DFT results

Compound  Space group  Case  lab value  Method  Remark  Calculated band gap [eV]
orthorhombic Ga3PAsSb  C2221  constrained to the Al3PAsSb lattice  -  optB88-vdW  -  0.19
Y2SSe2  C2/m  -  -  TASK  -  2.54
orthorhombic ordered InAs0.4Sb0.6  Imm2  -4.5% biaxial strain in (001), no Poisson relaxation  unstrained InAs0.4Sb0.6 (alloy, F-43m): optical gap 0.1 eV (298 K, approximate composition of gap minimum; may be raised by Moss-Burstein shift, optical absorption)  HSE  -  0.42
LaY2Cu  P4/mmm  -  -  LDA  doubtful: it relaxed to a cell whose proportions differ from the given one's by over 8%  0.00
tetragonal Ba2Sr2P2O  I4/mmm  -  -  DD-r²SCANH  -  1.60
orthorhombic YAlO3  Imma  uniaxial strain ∥ [100]: -1%  -  HSE  -  6.01
Rh3Ag2Sb  P-3m1  -  -  HSE  -  0.00
triclinic Ba2Se3  P-1  -  -  r²SCAN  -  1.53
Mg3BN3  P63/mmc  -  -  LDA  -  1.42
cubic ordered Mg1.25Cd0.75C  P-43m  -  -  r²SCAN  -  0.32
monoclinic InAgSe2  P2/m  constrained to the YAgSe2 lattice  unstrained InAgSe2 (I-42d): band gap 1.18 eV  HSE  -  0.43
orthorhombic Al2BiSbO8  Cmmm  -  -  HSE  -  2.10
Mg2NiAg  P4/mmm  -  -  HSE  -  0.00
VAuGa  P-62m  -  -  r²SCAN  not the ground state  0.00
tetragonal BeS  P42/mnm  uniaxial strain ∥ [001]: +0.5%  unstrained BeS (F-43m): band gap 5.5 eV  HSE  -  4.35
cubic Ba3InO  Pm-3m  biaxially strained by +3% in the (001) plane  -  HSE  -  0.00
monoclinic ordered Ca2ZnSb0.5As0.5Bi  Cm  -  -  r²SCAN  -  0.53
Al2AsSb  R-3m  -  -  r²SCAN  -  0.00
tetragonal VW2  I4/mmm  -  -  HSE  -  0.00
SrAl2S4  I422  -  -  HSE  -  4.95
tetragonal ordered Ba0.8Ca0.2S  I4/mmm  -  -  LMBJ  -  3.26
rhombohedral Ba2LaNbO6  R-3  biaxially strained by +1.6% in the (0001) plane  -  r²SCAN  -  3.61
triclinic Ba2LaRuO6  P-1  -  -  r²SCAN  not the ground state  0.98
AuAlS2  P42/m  -  -  DD-r²SCANH  -  4.56